First-principles data

amorphous InGaZnO_x (In/Ga/Zn molar ratio 5/1/3), Zn atom (bonded to 4 O; 3.37 Å from the defect) at interstitial H (charge -1; as H on metal; nearest metals In at 1.8 Å, In at 1.9 Å, Zn at 2.7 Å, Zn at 3.4 Å and In at 3.4 Å) by LAK on r2SCAN geometries (remark: such values missed their lab check; a learned potential made the glass; usually not the lowest form at this charge; includes a lasting rearrangement of the glass) => ⁶⁷Zn quadrupole coupling constant (C_Q) -22.4 MHz